Simulation summary

DFT-HSE06 predicts that Zn on Hf's site in HfZrO4 (space group Pc) (polar orthorhombic phase, Hf and Zr in alternate (001) planes, charge -1, spin 1/2, about C1 symmetry, nucleus: O with 2 Zr at 2.05 to 2.14 Å and 1 Hf at 2.15 Å, 2.77 Å from the atom with the most spin) (remark: this charge is never the stable one) has a net p spin on the atom (in its PAW sphere) of 0.021 electrons.